First-principles data

ScTiMn<sub>4</sub> (space group F-43m), neutral scandium monovacancy, 24-atom supercell, referenced to the pure elements | PBEsol | formation energy E<sub>f</sub>: 4.0 eV
EuPO4 (space group P21/c), neutral Eu interstitial, 24-atom cell, from the pure elements | PBEsol | formation energy E<sub>f</sub>: -2.6 eV
InGa<sub>4</sub>N<sub>5</sub> (space group Cm), neutral nitrogen monovacancy (site 4 of 5), 30-atom supercell, referenced to the pure elements | SOGGA (remark: doubtful: it includes the strain energy of another functional's geometry) | formation energy E<sub>f</sub>: 2.4 eV
YNiP (space group P6<sub>3</sub>/mmc), neutral phosphorus monovacancy, 36-atom supercell, referenced to the pure elements | MACE-MPA-0 (machine-learned potential) | formation energy E<sub>f</sub>: 4.2 eV
Mo<sub>3</sub>VS<sub>5</sub>Se<sub>3</sub> (space group P3m1), neutral selenium interstitial, 36-atom supercell, referenced to the pure elements | HSE06+D3(BJ) (remark: doubtful: it includes the strain energy of another functional's geometry) | formation energy E<sub>f</sub>: 1.3 eV
Sc<sub>2</sub>AsTe (space group P6<sub>3</sub>/mmc), neutral arsenic interstitial, 32-atom supercell, referenced to the pure elements | PET-MAD-S 1.6 (machine-learned potential) | formation energy E<sub>f</sub>: 3.3 eV
CrRh<sub>7</sub> (space group Fm-3m), neutral interstitial oxygen, in the rhodium-rich limit, using a cell of 32 atoms | r2SCAN | formation energy E<sub>f</sub>: 1.1 eV
Nb<sub>3</sub>AlC<sub>2</sub>N<sub>2</sub> (space group P3m1), neutral antisite nitrogen on the carbon sublattice (site 1 of 2), 32-atom supercell, referenced to the pure elements | vdW-DF-cx (remark: doubtful: it includes the strain energy of another functional's geometry) | formation energy E<sub>f</sub>: -2.4 eV
ScPt2Zn (space group P63/mmc), neutral Sc-on-Pt antisite, 32-atom cell, from the pure elements | HSE06 (remark: doubtful: it includes the strain energy of another functional's geometry) | formation energy E<sub>f</sub>: 1.0 eV
MgRhSi<sub>2</sub> (space group Cmcm), neutral interstitial nitrogen, 32-atom supercell, referenced to the pure elements | PBEsol | formation energy E<sub>f</sub>: -0.3 eV
FeSeS (space group P2<sub>1</sub>3), neutral interstitial hydrogen, 24-atom supercell, referenced to the pure elements | r2SCAN | formation energy E<sub>f</sub>: 1.7 eV
Ge2SnF8, neutral F vacancy (site 1 of 3) in a sheet, 33-atom cell, from the pure elements | PBEsol | formation energy E<sub>f</sub>: 4.1 eV